First-principles data

Formula; Symmetry; System; Method; Remark; Result
Au₄BaCaSi₄; Cmmm, No. 65; -; MACE-MPA-0 (machine-learned potential); -; V/N 21 Å^3/atom
Ag₂CdS₄Zr; I-4, No. 82; -; r2SCAN; -; lowest optical phonon frequency at Γ (imaginary shown as negative) 29.01 cm^-1
CHf₃N₃V; I4mm, No. 107; -; LDA; not the ground state; magnetization M 0.1 μ_B/atom
AsBaPt₂; I-42d, No. 122; -2% uniaxial strain along [110]; LDA; -; V/N 26 Å^3/atom
Heusler GeMnRh₂; -; -; HSE06; -; enthalpy of formation -0.8 eV/atom
CdMgSeTe₂Zn; C2, No. 5; -; r2SCAN; -; "average high-frequency dielectric constant 6.391; long-wavelength index of refraction (isotropic average) 2.528"
Pt2S3Te; P3m1; -; HSE06+D3(BJ); "doubtful: it relaxed to a cell whose proportions differ from the given one's by over 8%; without LO-TO splitting"; highest phonon wavenumber at q = 0 (without LO–TO splitting) 350 cm^-1
CGe₃; P3m1, No. 156; -; GFN1-xTB (tight binding); -; lowest optical phonon frequency at Γ (imaginary shown as negative) -461.7 cm^-1